DFT results

Ag3VTe4 (P-43m) was studied in a learned potential, on a structure that the potential relaxed and DFT didn't, where its volume by a learned potential, on a structure that it relaxed and DFT didn't equals 30.71 Å³ per atom, its formation energy by a learned potential, on a structure that it relaxed and DFT didn't equals -0.128 eV per atom and its energy above rivals by a learned potential, on a structure that it relaxed and DFT didn't equals 77 meV per atom.
Within r2SCAN, the (100) surface of InGa2AlBi2Sb2 (Fmm2) is found to have a surface energy of 0.47 J/m².
YTh3C2As2 (R3m, #160) was studied in r2SCAN, where its energy of formation equals -1.04 eV per atom.
RbBiO3 (Pm-3m) was studied in r2SCAN+rVV10, where its shear modulus equals 83 GPa and its Young's modulus equals 198 GPa.